With DFT-r2SCAN, we obtain for Ge₂Mg₂Pt (C2/m, No. 12) a 450 nm reflectance of 52 %, a 550 nm reflectance of 49 %, a 633 nm reflectance of 49 % and a 650 nm reflectance of 49 %.